Calculations on the (110) surface of IrRhZnGa (space group F-43m) (4.2 Å film) with DFT (r2SCAN) yield a work function of 4.90 eV. With r2SCAN+SOC, we obtain for the (11-20) surface plane of Ti<sub>2</sub>GaC (titanium gallium carbide) (space group R-3m) (9.1 Å thick layer) a work function of 3.32 eV. Calculations on the (110) surface plane of Nb<sub>2</sub>VAu intermetallic (space group P4/mmm) (9.1 Å thick layer) with r2SCAN+SOC yield a work function of 4.37 eV. With DFT (r2SCAN), we obtain for a neutral selenium vacancy defect (next to 1 Mn and 2 Pt) in a sheet of MnPt<sub>2</sub>Se<sub>6</sub> (manganese platinum selenide) (27-atom supercell) a work function of 5.40 eV. With DFT-PBEsol, we obtain for the (11-20) surface of HfNbWC3 (space group P3m1) (9.5 Å film) a work function of 3.89 eV. With DFT (r2SCAN), we obtain for the (001) surface plane of La<sub>3</sub>RhSe<sub>2</sub> (lanthanum rhodium selenide) (space group I4/mmm) (8.9 Å thick layer) a work function of 2.72 eV. With rMS-RPBEl, we obtain for the (100) surface plane of Mo<sub>2</sub>RuNi intermetallic (space group I4/mmm) (7.6 Å thick layer) a work function of 4.28 eV. With DFT (r2SCAN), we obtain for the (110) surface plane of RhPdZnGa intermetallic (space group P4mm) (6.4 Å thick layer) a work function of 4.70 eV.